Simulation summary

| Crystal | Symmetry | Theory | Compression modulus [GPa] |
|---|---|---|---|
| NbTaSrLi<sub>2</sub>O<sub>7</sub> | P4/nmm, no. 129 | MACE-MPA-0 (machine-learned potential) | 120 |
| PbCuPF | P4/mmm | WC | 68 |
| Cd3 S1 Se1 Te1 | P3m1, No. 156 | DFT-PBE | 43 |
| HfZrGe2S8 | P422 | PET-MAD-S 1.6 (machine-learned potential) | 103 |